Computed values

low-density a-InGaZnO4 (ρ = 5.53 g/cm³), Ga atom (bonded to 5 O; 3.60 Å from the defect) at interstitial H (charge -1; as H on metal; nearest metals Zn at 1.7 Å, In at 1.9 Å, Ga at 3.1 Å, Ga at 3.4 Å and Zn at 3.4 Å); DFT-r2SCAN (remark: not checked against measurements; a learned potential made the glass; usually not the lowest form at this charge; without the cell's charged background, about 0.2 eV higher per unit of positive charge; with the core hole its sign may differ); initial-state Ga 1s binding-energy shift (relative to its element's mean in the defect-free film): -0.52 eV; initial-state Ga 1s binding-energy shift (relative to the same atom without the defect): -0.36 eV